Calculated properties

corundum (aluminium oxide), H–Si complex (H_{i}–Si_{Al}), in its lowest form at each charge by r2SCAN (remark: the pair may not be bound; not checked against measurements) → minimum principal component of the elastic dipole tensor, charge state +2, Fermi level at the valence band maximum (positive for expansion) -6.0 eV, median eigenvalue of P_ij for q = +2 and E_F = E_v (positive = lattice expansion) -1.8 eV, largest eigenvalue of the defect force-dipole tensor at charge +2, with the Fermi level at the valence band edge (positive when the defect expands the lattice) 14.6 eV